At the r2SCAN meta-GGA level, Y4Co2InGe4(201) (#12) (Y-terminated, with Ge beneath) shows a sphere-integrated magnetic moment of the topmost cobalt atoms of 1.40 μB.
At the r2SCAN meta-GGA level, 3R-silver nickel oxide(10-11) (#166) (terminated by a half layer of Ni, with O beneath) shows a sphere-integrated magnetic moment of the topmost nickel atoms of 1.33 μB.
At the r2SCAN meta-GGA level, the (110) surface of Ba5Ru2O9(O2) (C2/c) (ending in Ba (out of Ba3Ru2) over O, half a plane of O, 2 O, Ba2Ru2 (out of Ba3Ru2) and 2 O) shows a sphere-integrated magnetic moment of the topmost ruthenium atoms of 1.36 μB.
According to r2SCAN+U, a (001) slab of manganese(III) hydrogen diphosphate (MnHP2O7) (#14) (Mn-terminated, with HO4 beneath) has a sphere-integrated magnetic moment of the topmost manganese atoms of 3.25 μB.
At the r2SCAN+U level, a (110) slab of lithium manganese(III,IV) oxide (LiMn2O4) (#12) (terminated by a half layer of Mn, with Li beneath) shows a sphere-integrated magnetic moment of the topmost manganese atoms of 3.87 μB.
According to r2SCAN meta-GGA, TiFeP(210) (#62) (P-terminated, with Ti beneath) has a sphere-integrated magnetic moment of the topmost iron atoms of 2.35 μB.
According to r2SCAN+U, Ti3V2O9(11-4) (#15) (terminated by 2 O (out of Ti2O9), with Ti2O7 (out of Ti2O9) and Ti2V4 beneath) has a sphere-integrated magnetic moment of the topmost vanadium atoms of 1.43 μB.
According to r2SCAN meta-GGA, the (10-10) surface of Cr3N2 (R-3c) (ending in half a plane of Cr3N2 over Cr3N2) has a sphere-integrated magnetic moment of the topmost chromium atoms of 2.49 μB.
According to r2SCAN meta-GGA, the (010) surface of monoclinic Gd2O3 (C2/m) (ending in Gd2O3 over Gd2O3) has a sphere-integrated magnetic moment of the topmost gadolinium atoms of 6.79 μB.
According to r2SCAN+rVV10, C2H10F10N2Np2(10-1) (#15) (terminated by F (out of H2F), with F, 2 H (out of H2F) and F beneath) has a sphere-integrated magnetic moment of the topmost neptunium atoms of 2.49 μB.
At the r2SCAN meta-GGA level, Gd8Sn3O8(001) (#12) (terminated by a half layer of Sn, with O beneath) shows a sphere-integrated magnetic moment of the topmost gadolinium atoms of 6.82 μB.
At the r2SCAN meta-GGA level, Y2CoRu3(0001) (#166) (terminated by a half layer of Co, with Y beneath) shows a sphere-integrated magnetic moment of the topmost cobalt atoms of 1.77 μB.